ordered Hf₀.₅Ti₁.₅NbN₃ in P4/mmm, #123 / BEEF-vdW / near-Fermi-level density of states (DOS, window half-width ≈ 0.4 eV) 0.432 states/eV per atom
Au5Sn in R32 / DFT-LDA / near-Fermi-level density of states (DOS, window half-width ≈ 0.4 eV) 0.275 states/eV per atom
GeSbTe₃, S substituting for Te (S_Te) (next to 1 Ge and 2 Sb) in a sheet, S doping level: 8.33% / HSE / near-Fermi-level density of states (DOS, window half-width ≈ 0.4 eV) 0.415 states/eV per atom
Au₈PdMg₂ in C2/m, #12 / HSE / near-Fermi-level density of states (DOS, window half-width ≈ 0.4 eV) 0.229 states/eV per atom
NiCo₆Ir in P6̄m2, #187 / r²SCAN+rVV10 / near-Fermi-level density of states (DOS, window half-width ≈ 0.4 eV) 0.773 states/eV per atom / degree of spin polarisation around EF -54.49 % / maximum atom-resolved spin moment 1.923 μ_B
IrMn₂N in P6̄m2, #187 / GGA-PBEsol / near-Fermi-level density of states (DOS, window half-width ≈ 0.4 eV) 0.989 states/eV per atom
Al₄Mo₃Ti₅N₄ in P3m1, #156, Ga substituting for Al (Ga_Al) (site 3 of 4), Ga doping level: 25% / DFT-LDA / near-Fermi-level density of states (DOS, window half-width ≈ 0.4 eV) 0.552 states/eV per atom
YPtAg2 in I4/mmm, Cu substituting for Ag, 1 in 18 / GGA-PBEsol / near-Fermi-level density of states (DOS, window half-width ≈ 0.4 eV) 0.297 states/eV per atom
BaSn2Ge2 in I4/mmm, Ca substituting for Ba, 1 in 5 / HSE / near-Fermi-level density of states (DOS, window half-width ≈ 0.4 eV) 0.339 states/eV per atom
CuPt₆Zr in P4/mmm, #123, neutral Pt-on-Zr antisite defect (Pt_Zr), 32-atom host supercell / HISS / near-Fermi-level density of states (DOS, window half-width ≈ 0.4 eV) 0.633 states/eV per atom
Ni2Ge in P63/mmc, Zn substituting for Ge, 1 in 12 / HSEsol / near-Fermi-level density of states (DOS, window half-width ≈ 0.4 eV) 0.378 states/eV per atom
Al₃Cu₄ in R3m, #160 / r²SCAN (remark: doubtful) / near-Fermi-level density of states (DOS, window half-width ≈ 0.4 eV) 0.252 states/eV per atom
PtFe₂CrZr₈ in C222, #21 / GGA-PBEsol / near-Fermi-level density of states (DOS, window half-width ≈ 0.4 eV) 1.251 states/eV per atom / degree of spin polarisation around EF -0.99 % / formation energy referenced to the C222 phases of Zr₈Fe₃Pt and Zr₈Cr₃Pt 6.604 meV per atom
MoB₃ in R3̄m, #166, Al substituting for B (Al_B), 1 out of 24 / TM / near-Fermi-level density of states (DOS, window half-width ≈ 0.4 eV) 0.142 states/eV per atom
HfZrCTe in P63mc, I substituting for Te, 1 in 8 / GGA-PBEsol / near-Fermi-level density of states (DOS, window half-width ≈ 0.4 eV) 0.286 states/eV per atom
TiRhCuAl in F-43m, Ga substituting for Al, 1 in 8 / r²SCAN / near-Fermi-level density of states (DOS, window half-width ≈ 0.4 eV) 0.656 states/eV per atom
Sn₂ZnPt₉ in P4/mmm, #123, Bi substituting for Sn (Bi_Sn), 1 out of 8 / GGA-PBEsol / near-Fermi-level density of states (DOS, window half-width ≈ 0.4 eV) 0.502 states/eV per atom
Pb₃CuHf₅ in P6₃/mcm, #193 / r²SCAN / near-Fermi-level density of states (DOS, window half-width ≈ 0.4 eV) 0.677 states/eV per atom
Ni₂Mo₂NbTi₇ in I4mm, #107 / r²SCAN+rVV10 / near-Fermi-level density of states (DOS, window half-width ≈ 0.4 eV) 1.228 states/eV per atom / formation energy referenced to the P4/mmm phases of Ti₄MoNi and Nb₄MoNi 6.046 meV per atom
Zn₃Cu₂PdScHf₂ in Amm2, #38 / GGA-PBEsol / near-Fermi-level density of states (DOS, window half-width ≈ 0.4 eV) 0.739 states/eV per atom / formation energy referenced to the P6̄2m phases of Hf₃PdCu₂Zn₃ and Sc₃PdCu₂Zn₃ 5.175 meV per atom
Sc₅Si₃ in P6₃/mcm, #193, Hf substituting for Sc (Hf_Sc) (8-fold site), 1 out of 30 / r²SCAN+SOC / near-Fermi-level density of states (DOS, window half-width ≈ 0.4 eV) 0.616 states/eV per atom
FeSc₂S₄ in I4₁/amd, #141 / rMS-RPBEl / near-Fermi-level density of states (DOS, window half-width ≈ 0.4 eV) 0.388 states/eV per atom / degree of spin polarisation around EF -97.48 % / maximum atom-resolved spin moment 3.341 μ_B
ordered PdGa₀.₂₅Al₀.₇₅ in R3, #146, neutral Ga-on-Pd antisite defect (Ga_Pd) (13-fold site), 32-atom host supercell / r²SCAN-L / near-Fermi-level density of states (DOS, window half-width ≈ 0.4 eV) 0.183 states/eV per atom
Mo₃Ta₁₃ in Amm2, #38, neutral Ta-site vacancy (V_Ta) (site 5 of 7), 32-atom host supercell / AM05 / near-Fermi-level density of states (DOS, window half-width ≈ 0.4 eV) 1.098 states/eV per atom
FePtO3 in Cmmm / vdW-DF (remark: doubtful) / near-Fermi-level density of states (DOS, window half-width ≈ 0.4 eV) 0.520 states/eV per atom / degree of spin polarisation around EF -83.01 %
Ta₂Hf₃S₅Se₅ in P3m1, #156, neutral Hf-site vacancy (V_Hf) (next to 3 S and 3 Se), 45-atom host supercell / HISS / near-Fermi-level density of states (DOS, window half-width ≈ 0.4 eV) 0.262 states/eV per atom
ordered Si₀.₅Ge₀.₁₂₅Sn₀.₃₇₅ in P3m1, #156, In substituting for Sn (In_Sn) (site 1 of 3), In doping level: 8.33% / rMS-RPBEl / near-Fermi-level density of states (DOS, window half-width ≈ 0.4 eV) 0.122 states/eV per atom
Co₄Rh₃Ru₅ in P3m1, #156, Ni substituting for Co (Ni_Co) (next to 6 Co, 3 Rh and 3 Ru), Ni doping level: 25% / DFT-LDA / near-Fermi-level density of states (DOS, window half-width ≈ 0.4 eV) 1.144 states/eV per atom / degree of spin polarisation around EF -5.27 % / net spin magnetic moment per cell 4.161 μ_B / maximum atom-resolved spin moment 1.621 μ_B
Al₈Au₄CaSi in P4mm, #99, Pt substituting for Au (Pt_Au) (site 4 of 4), 1 out of 8 / HSE / near-Fermi-level density of states (DOS, window half-width ≈ 0.4 eV) 0.246 states/eV per atom
CoNiAs in P-62m, neutral Co vacancy, 27-atom cell / r²SCAN / near-Fermi-level density of states (DOS, window half-width ≈ 0.4 eV) 0.635 states/eV per atom
PtNiCu2Al6 in Cm / r²SCAN / near-Fermi-level density of states (DOS, window half-width ≈ 0.4 eV) 0.208 states/eV per atom
C15 Co₂Ti, Hf substituting for Ti (Hf_Ti), 1 out of 8 / r²SCAN / near-Fermi-level density of states (DOS, window half-width ≈ 0.4 eV) 1.310 states/eV per atom